Simulation summary

Within PBEsol+DMFT, TiAu$_{2}$ (space group I4/mmm) (+1.2% (100) biaxial strain) is found to have a largest lasting moment of a d shell in the paramagnet of 0.428 μB, a largest instantaneous moment of a d shell of 1.688 μB and a mass enhancement of the quasiparticles of 1.493.

Within HSE06, MgZn$_{5}$GeO$_{8}$ (space group Immm) (remark: doubtful: it includes the strain energy of another functional's geometry) is found to have an energy of mixing from Mg6GeO8 and Zn6GeO8 in the Fm-3m structure of -0.826 meV/atom.

TaCuGa$_{2}$ (space group P4/mmm) was studied in r²SCAN, where its energy of formation equals -0.20 eV/atom.

Within r²SCAN, TaCuSn (space group P6$_{3}$/mmc) is found to have a lowest optical phonon at the zone centre (negative if imaginary) of 74.09 cm⁻¹.

Zn$_{4}$SeSPo$_{2}$ (space group I$\bar{4}$) was studied in r²SCAN, where its hole mass (harmonic mean over directions) equals 0.182 m_e.

ScSn$_{2}$TaO$_{6}$ (space group Amm2) was studied in r²SCAN, where its computed band gap equals 2.70 eV.

ScVB4 (space group P6/mmm) was studied in WC, where its density of states within about 0.2 eV of the Fermi level equals 0.202 states/eV per atom.

Within HSE06+D3, F (space group C2/m) is found to have a computed band gap of 6.15 eV.